InAl3SbAs3 [P3m1, No. 156]
functional: r²SCAN
transverse wave speed c_T in a polycrystalline solid: 2.863 km s⁻¹
elastic-constant Debye temperature T_D: 320.7 K

CuAgBiF8 [Cm, No. 8], -0.75% axial strain in the [100] direction
functional: r²SCAN
largest atomic spin magnetic moment: 0.779 μB

Y3ScBi4O12 [Pm, No. 6]
functional: HSE
formation energy: -2.3 eV/atom

PbH4O2Br2 [C2/m]
functional: SG4
effective mass of electrons: 0.64 m_0

Hf2IrGe2 [P4/mbm, No. 127]
functional: r²SCAN
calculated E_gap: 0.0 eV

Li9BiSb2 [Immm, No. 71], ε_biax = +1.5% in the (001) plane
functional: SevenNet-l3i5 (machine-learned potential)
strain energy per atom: 1.822 meV atom⁻¹
direction-averaged in-plane stress σ_ip (positive for tension): 1.046 GPa

CoCu4Al7 [Cmm2, No. 35], 8 GPa
functional: r²SCAN
lattice parameter along the a axis: 4.568 Å
lattice constant b: 8.205 Å
c: 8.321 Å
ρ: 5.346 g/cc
⟨d_NN⟩: 2.366 Å
minimum first-shell distance around Cu: 2.284 Å

Ti3RuZn2 [P4/mmm, No. 123]
functional: HSEsol
calculated E_gap: 0.0 eV